Within PBEsol ΔSCF on r2SCAN+rVV10 geometries, a surface N atom (bonded to 3 H and Si; donating 2 H bonds to N, donating an H bond to O; level with the adsorbate-free surface's top heavy atom) beside reacted acetylacetone (enol) (split into C5H7O2 (with no bond to the surface) and H (on N)) on β-Si3N4(10-10) with 4.5 NH2 and 4.5 NH per nm² (coverage 0.76 per nm²) (remark: its lab check passed, but had no case like this; other products may be lower) is found to have a N 1s BE (vs. E_vac of the adsorbate-free surface, one-point calibration to experiment) of 404.14 eV and a ΔE_B(N 1s) relative to the substrate line of 2.67 eV.

Within PBEsol ΔSCF on r2SCAN+rVV10 geometries, an N atom (in C8H20N2Si; bonded to H, C and Si, and to Ir of the surface) of reacted SiH2(NHtBu)2 (split into C8H20N2Si (on Ir) and 2 × H (on Ir)) on clean Ir(111) surface (adsorption density 0.63 nm⁻²) (remark: its lab check passed, but had no case like this; other products may be lower) is found to have a N 1s core-level binding energy (CLBE, Fermi-level reference, aligned to one measured peak) of 398.52 eV.

Within HSE06 ΔSCF on r2SCAN+rVV10 geometries, an N atom (in a molecule with no bond to the surface; bonded to C and Mo; one of 2 alike) of intact adsorbed Mo(NtBu)2(NMe2)2 on (101) face of alpha-cristobalite SiO2 carrying 4.9 hydroxyls per square nanometre as single silanols (adsorption density 0.61 nm⁻²) (remark: its lab check passed, but had no case like this) is found to have a N 1s BE (vs. E_vac of the adsorbate-free surface, one-point calibration to experiment) of 403.20 eV.

An N atom (in C4H11N2Zr; bonded to 2 C and Zr) of the adsorbed product of the step O-Zr(NMe2)3* → O-Zr(NMe2)(NMeCH2)* + HNMe2 (earlier: Zr(NMe2)4 binds at O-H and loses NMe2 as HNMe2) on hydroxylated monoclinic ZrO2(-111) surface (4.5 bridging OH/nm²) (adsorption density 0.75 nm⁻²) was studied in r2SCAN ΔSCF on r2SCAN+rVV10 geometries (remark: its lab check passed, but had no case like this; the product may have lower forms), where its N 1s BE (vs. E_vac of the adsorbate-free surface, one-point calibration to experiment) equals 401.89 eV.

Within r2SCAN ΔSCF on r2SCAN+rVV10 geometries, a surface N atom (bonded to 3 Al, and to Mg of the adsorbate; 1.7 Å below the adsorbate-free surface's top heavy atom) beside the adsorbed product of the step N-H* + MgCp2 → N-Mg(C5H5)* + CpH on AlN(10-10) slab with each top Al terminated by a single NH2 and each top N by a single H (adsorption density 1.08 nm⁻²) (remark: its lab check passed, but had no case like this; the product may have lower forms) is found to have a N 1s BE (vs. E_vac of the adsorbate-free surface, one-point calibration to experiment) of 400.54 eV, a ΔE_B(N 1s) relative to the substrate line of -0.32 eV, an initial-state component of the N 1s binding energy shift with respect to the substrate line of -0.28 eV and a core-hole screening contribution to the N 1s BE shift relative to the substrate signal of -0.04 eV.

Within LAK ΔSCF on r2SCAN geometries, an added N atom (bonded to 3 Ti at 2.00 to 2.29 Å and 2 Zr at 2.16 to 2.39 Å; 1.4 Å outside the electrode's outer plane that the polarization points away from) at interstitial N (1.4 Å outside the electrode's outer plane that the polarization points away from) in a stack of orthorhombic-phase Hf0.5Zr0.5O2 with TiN(111) top and bottom electrodes and 5.6 O atoms added per nm² (remark: atoms' shifts narrowly missed their lab check; one small model of the interface; the oxide has a head-to-head domain wall; includes a wider rearrangement of the stack; atoms move off their sites) is found to have a N 1s XPS peak position in binding energy (E_F = 0, calibrated to one measured peak) of 396.43 eV and a N 1s XPS chemical shift from the mean line of the electrode interior in the defect-free stack of -0.47 eV.

Within PBEsol ΔSCF on r2SCAN+rVV10 geometries, an N atom (in C4H12HfN2; bonded to 2 C and Hf) of the adsorbed product of the step O-H* + O-Hf(NMe2)3* → (O)2Hf(NMe2)2* + HNMe2 (earlier: Hf(NMe2)4 binds at O-H and loses NMe2 as HNMe2) on OH-terminated amorphous HfO2 (6.7 OH nm⁻²) (adsorption density 0.84 nm⁻²) (remark: its lab check passed, but had no case like this; one small patch, and a learned potential made the glass; the product may have lower forms) is found to have a N 1s BE (vs. E_vac of the adsorbate-free surface, one-point calibration to experiment) of 402.21 eV.

Within PBEsol ΔSCF on r2SCAN+rVV10 geometries, a surface N atom (bonded to 3 Ga, and to N of the adsorbate; 0.1 Å below the adsorbate-free surface's top heavy atom) beside intact adsorbed N2O on clean GaN(10-10) slab (adsorption density 1.01 nm⁻²) (remark: its lab check passed, but had no case like this) is found to have a N 1s BE (vs. E_vac of the adsorbate-free surface, one-point calibration to experiment) of 403.17 eV and a ΔE_B(N 1s) relative to the substrate line of 1.09 eV.

Within r2SCAN ΔSCF on r2SCAN+rVV10 geometries, an N atom (in C4H12NSi; bonded to 2 C and Si, and to Al of the surface) of reacted SiMe3(NMe2) (split into C4H12NSi (on Al and O) and CH3 (on Al)) on bare, unpassivated amorphous Al2O3 (adsorption density 0.90 nm⁻²) (remark: its lab check passed, but had no case like this; one small patch, and a learned potential made the glass; other products may be lower) is found to have a N 1s BE (vs. E_vac of the adsorbate-free surface, one-point calibration to experiment) of 405.16 eV.

An N atom (in C4H12NSi; bonded to 2 C and Si; accepting an H bond from O) of the adsorbed product of the step O-H* + SiH2(NEt2)2 → O-SiH2(NEt2)* + HNEt2 on (OH + H)/Ge(100)-(2×1) (one pair per dimer, all OH on one side of the row) (adsorption density 0.78 nm⁻²) was studied in HSE06 ΔSCF on r2SCAN+rVV10 geometries (remark: its lab check passed, but had no case like this; the product may have lower forms), where its N 1s BE (vs. E_vac of the adsorbate-free surface, one-point calibration to experiment) equals 403.31 eV.

Within HSE06 ΔSCF on r2SCAN+rVV10 geometries, an N atom (in C4H13N2Si; bonded to 2 C and Si; one of 2 alike) of the adsorbed product of the step Si-H* + SiH(NMe2)3 → Si-SiH(NMe2)2* + HNMe2 on Si0.5Ge0.5(100)-(2×1) with the dangling bond of every dimer atom saturated by one H (adsorption density 0.82 nm⁻²) (remark: its lab check passed, but had no case like this; one random arrangement of the alloy; the product may have lower forms) is found to have a N 1s BE (vs. E_vac of the adsorbate-free surface, one-point calibration to experiment) of 402.88 eV.

An N atom (in C4H12N2Sb; bonded to 2 C and Sb; one of 2 alike) of the adsorbed product of the step Si-H* + Sb(NMe2)3 → Si-Sb(NMe2)2* + HNMe2 on H-terminated Si(100)-(2×1) (one H per dimer atom) (adsorption density 0.85 nm⁻²) was studied in r2SCAN ΔSCF on r2SCAN+rVV10 geometries (remark: its lab check passed, but had no case like this; the product may have lower forms; less sure, as electrons probably drifted into a level that the hole pulls down), where its N 1s BE (vs. E_vac of the adsorbate-free surface, one-point calibration to experiment) equals 402.41 eV.

An N atom (in C6H18N3Ti; bonded to 2 C and Ti; accepting an H bond from O; one of 3 alike) of the adsorbed product of the step O-H* + Ti(NMe2)4 → O-Ti(NMe2)3* + HNMe2 on hydroxylated hexagonal La2O3(0001) (10.0 OH/nm²) (adsorption density 0.83 nm⁻²) was studied in PBEsol ΔSCF on r2SCAN+rVV10 geometries (remark: its lab check passed, but had no case like this; one of several forms of this termination; the surface is metastable, as it has a lower form; the product may have lower forms; a little less sure, as it converged slowly), where its N 1s BE (vs. E_vac of the adsorbate-free surface, one-point calibration to experiment) equals 401.40 eV.

Within HSE06 ΔSCF on r2SCAN+rVV10 geometries, an N atom (bonded to 2 C and Si, and to Zn of the surface) of intact adsorbed SiMe3(NMe2) on hydroxyl-terminated wurtzite ZnO(0001) with bridging OH at a surface density of 5.6 nm⁻² (adsorption density 0.92 nm⁻²) (remark: its lab check passed, but had no case like this; the slab has an unscreened polarization field; the slab's own field lowers the top's lines by roughly 0.2 eV against the substrate's; a bond of the surface opens) is found to have a N 1s BE (vs. E_vac of the adsorbate-free surface, one-point calibration to experiment) of 403.10 eV.

Within PBEsol ΔSCF on r2SCAN+rVV10 geometries, a surface N atom (bonded to 5 Ta, and to Si of the adsorbate; 0.1 Å above the adsorbate-free surface's top heavy atom) beside intact adsorbed Si(OEt)4 on distorted cubic TaN(100) without adsorbates (adsorption density 0.65 nm⁻²) (remark: its lab check passed, but had no case like this; the thin slab distorts; the surface is metastable, as it has a lower form; the slab is probably too thin, so it may be 0.4 eV off) is found to have a N 1s core-level binding energy (CLBE, Fermi-level reference, aligned to one measured peak) of 398.39 eV and a ΔE_B(N 1s) relative to the substrate line of -0.25 eV.